DFT results

formula & symmetry & case & theory & remark & result \\
\hline
Ru$_3$Ti$_2$Zr & P4/mmm & - & PET-MAD-S 1.6 (machine-learned potential) & - & frequency of the lowest Γ-point optical mode (negative values denote imaginary frequencies) 84.60 cm-1 \\
Al$_2$Ir & P$\bar{6}$2m & - & HSE06 & - & frequency of the lowest Γ-point optical mode (negative values denote imaginary frequencies) 98.56 cm-1 \\
NiAs-type SnCu & P63/mmc & +1.5% shear strain between [0001] and [11-20] & r2SCAN+SOC & - & density of states within about 0.2 eV of the Fermi energy 0.318 states/eV per atom; average band velocity magnitude at E$_F$ 11.68 10⁵ m/s; ΔE vs. the undeformed cell 0.695 meV atom⁻¹; shear stress 0.803 GPa \\
Sc$_4$SeTe$_5$ & C2 & - & OFR2 & - & formation energy -1.38 eV atom⁻¹ \\
L10 VIr & P4/mmm & +3.6% shear strain between [110] and [001] & r2SCAN & - & density of states within about 0.2 eV of the Fermi energy 1.035 states/eV per atom; average band velocity magnitude at E$_F$ 4.545 10⁵ m/s; ΔE vs. the undeformed cell 8.885 meV atom⁻¹; shear stress 5.686 GPa \\
Pb5Se4Te & C2/m & - & PBEsol & doubtful: the gap is so narrow that the bands may be inverted & electron effective mass m* 0.11 m_0 \\
MoS$_3$SeTi & P3m1 & - & HSE06+D3(BJ) & - & frequency of the lowest Γ-point optical mode (negative values denote imaginary frequencies) 38.31 cm-1 \\
Hf$_2$N$_5$TaW$_2$ & P3m1 & - & MACE-MPA-0 (machine-learned potential) & - & formation energy -0.85 eV atom⁻¹ \\
CrSe & P63/mmc & - & PBEsol & not the ground state & magnetization M 1.65 μB per atom \\
MoSiW & Pmmn & - & PBEsol & - & electron-phonon resistivity at 300 K 25.5 micro-ohm cm \\
GaHfMgZn & Pmmm & (010) biaxial strain, ε = +2.25% & r2SCAN & - & maximum first-shell Zn–neighbour separation r$_{max}$ 2.998 Å; strain component in the direction normal to (010) -1.542 % \\
AlGeTa$_4$ & I422 & - & PBEsol & without LO-TO splitting & highest phonon wavenumber at q = 0 (without LO–TO splitting) 425 cm-1 \\